DFT results

1. Te [#221], -3.6% biaxial (001) strain at constant perpendicular cell length: DFT (LDA) (remark: doubtful) N(EF) 0.532 states/eV per atom
2. ordered Mg₀.₅Zn₀.₅SnO₃ [#146], +3% biaxial (11-20) strain at constant perpendicular cell length: DFT (PBE) average nearest-neighbor distance 2.077 Å, distance from zinc to the closest atom in its first coordination shell 2.058 Å, distance from zinc to the furthest atom in its first coordination sphere 2.085 Å
3. ordered Hf₀.₅Zr₀.₅O₂ [#50]: DFT (PBE) (remark: doubtful) hole effective mass (harmonic mean over directions) 1.540 mₑ
4. clausthalite (PbSe), -1.6% equibiaxial strain in (001): DFT (PBE) me* 0.12 mₑ [measured: unstrained PbSe (NaCl type, Fm-3m): electron mass = 0.3 m_e (300 K, density-of-states)]
5. MnFePt₂Ni₄ [#47]: DFT (r2SCAN) average volume per atom 12.4 A^3/atom
6. ordered AlP₀.₅As₀.₅ [#160]: GFN1-xTB (tight binding) B0 69 GPa
7. BSb [#216]: PET-OMAD-S (machine-learned potential) average volume per atom 17.8 A^3/atom
8. wurtzite InN [#186], -3% biaxial (10-10) strain at constant perpendicular cell length: GFN1-xTB (tight binding) strain energy 18.57 meV/atom, direction-averaged in-plane stress σip (positive for tension) -6.088 GPa